DFT results

Bi1 Mn1 O5 V1 in P-1, Mo dopant on a vanadium site, substituted fraction x = 1/4 by r2SCAN+rVV10 => calculated energy gap between occupied and unoccupied states 0.532 eV